fcc Ru, $\mathrm{Co_{Ru}}$ defect, substitution level 1/27
functional: GGA-PBEsol
density of states within about 0.4 eV of the Fermi level: 1.033 states/eV per atom

MnFeNi6 [Fm-3m]
functional: LDA
density of states within about 0.4 eV of the Fermi level: 0.994 states/eV per atom
spin polarisation near the Fermi level: -14.52 %
largest spin moment on one atom: 2.962 μB

Y-Ni-Al compound YNiAl [P31m, #157], $\mathrm{Cu_{Ni}}$ defect (9-fold site), substitution level 1/9
functional: LDA
density of states within about 0.4 eV of the Fermi level: 0.717 states/eV per atom

WSiC$_{2}$ [P3m1, #156]
functional: GGA-PBEsol
density of states within about 0.4 eV of the Fermi level: 0.294 states/eV per atom

CsCu4As3 [P4/mmm], Se substituting for As (8-fold site), 1 in 12
functional: GGA-PBE
density of states within about 0.4 eV of the Fermi level: 0.526 states/eV per atom

Na4MgAu [I422], neutral Au-on-Na antisite, 24-atom cell
functional: GGA-PBE
density of states within about 0.4 eV of the Fermi level: 0.365 states/eV per atom

Sr$_{2}$TiMnO$_{6}$ (strontium titanium manganese oxide) [P4/mmm, #123], vanadium substituting for Ti, substitution level 1/4
functional: GGA-PBEsol
remark: not the ground state
density of states within about 0.4 eV of the Fermi level: 0.073 states/eV per atom
spin polarisation near the Fermi level: 53.57 %
net spin moment of the cell: 13 μB
largest spin moment on one atom: 2.535 μB

Fe-Pt-Ni compound FePtNi$_{4}$ [P3m1, #156], $\mathrm{Li_{Ni}}$ defect (next to 9 Ni and 3 Pt), Li doping level: 6.25%
functional: GGA-PBEsol
density of states within about 0.4 eV of the Fermi level: 1.196 states/eV per atom
spin polarisation near the Fermi level: -52.52 %
net spin moment of the cell: 20.39 μB
largest spin moment on one atom: 2.524 μB

cubic Laves phase ZrNi$_{2}$
functional: GGA-PBEsol
density of states within about 0.4 eV of the Fermi level: 1.020 states/eV per atom

GaAl3N2As2 [R3m], Si substituting for N (next to 3 Al and 1 Ga), 1 in 8
functional: GGA-PBE
density of states within about 0.4 eV of the Fermi level: 0.136 states/eV per atom

WMo3Ge4Si4 [P4mm], neutral W-on-Mo antisite (next to 5 Ge and 5 Si), 24-atom cell
functional: GGA-PBE
density of states within about 0.4 eV of the Fermi level: 0.203 states/eV per atom

HfTeSe [P3m1, #156], $\mathrm{S_{Se}}$ defect, substitution level 1/9
functional: LDA+SOC
density of states within about 0.4 eV of the Fermi level: 0.252 states/eV per atom

Si6C5Ge [Pmm2]
functional: GGA-PBEsol
density of states within about 0.4 eV of the Fermi level: 0.084 states/eV per atom

6R-TaS$_{2}$
functional: rVV10
density of states within about 0.4 eV of the Fermi level: 0.545 states/eV per atom

CdSn$_{5}$O$_{6}$ (cadmium tin oxide) [Pmm2, #25], neutral $\mathrm{V_{O}}$ defect (site 4 of 4), 24 atoms per supercell
functional: rVV10
density of states within about 0.4 eV of the Fermi level: 0.139 states/eV per atom

TiSe [P63/mmc], neutral B interstitial, 36-atom cell
functional: GFN1-xTB (tight binding)
density of states within about 0.4 eV of the Fermi level: 3.149 states/eV per atom